Calculated properties

Y2ScNi9 (R-3m)
functional: SevenNet-0 (machine-learned potential)
Voigt–Reuss–Hill shear modulus: 49.72 GPa
VRH Young's modulus: 133.6 GPa
stiffness matrix element C11: 213.8 GPa
stiffness matrix element C12: 112.1 GPa
stiffness matrix element C13: 100.2 GPa
stiffness matrix element C33: 231.8 GPa

ordered Zr0.75Ti0.25O2 (I-42m), +1.6% (001) biaxial strain, out-of-plane dimension fixed
functional: rigid-ion Morse (force field)
energy difference ΔE with respect to the unstrained lattice: 11.18 meV per atom
half-trace of the in-plane stress tensor (compression negative): 9.625 GPa

MgCdS2 (P3m1)
functional: LDA
volume: 23.2 Å^3/atom

Ti2Cu3 (P4/nmm), +1.12% [100]/[001] shear strain
functional: SOGGA
net magnetization: 0.06 μ_B/atom